Simulation summary

Compound & Space group & Case & Method & Result \\
\hline
Mg3Cu4Al & P4/mmm & on the lattice of Mg3Rh4Al & PBEsol & bulk resistivity at room temperature 6 micro-ohm cm \\
beryllium manganese oxide BeMn$_{3}$O$_{6}$ & #146 & - & LDA+U & magnetic moment 0.1 μ_B/atom \\
cesium strontium calcium hydride Cs$_{2}$SrCaH$_{6}$ & #225 & - & DD-RSH-CAM & calculated energy band gap 5.3 eV \\
Co-Ni-Ga compound CoNi$_{2}$Ga & #123 & -1% uniaxial strain along [001] & r2SCAN & lowest zone-centre optic mode frequency (negative when imaginary) 177.3 1/cm \\
Sc$_{2}$GeS & #194 & - & r2SCAN & D(E) averaged from about 0.2 eV below to about 0.2 eV above E$_{F}$ 0.236 states/eV per atom \\
tungsten nitride W$_{2}$N$_{3}$ & #194 & - & LDA & V/N 11 Å³/atom \\
Mo-W-Al compound Mo$_{2}$WAl & #225 & - & PBEsol & bulk modulus 239 GPa \\
Hf$_{2}$Zr$_{2}$CN$_{3}$ & #156 & - & PBEsol & elastic tensor component C$_{33}$ 558.3 GPa; elastic tensor component C$_{44}$ 126.3 GPa; Hill-averaged Poisson ratio 0.244; polycrystalline longitudinal sound velocity 6.737 km/s; transverse wave speed c$_{T}$ in a polycrystalline solid 3.923 km/s; θ$_{D}$ from elastic constants 568.5 K \\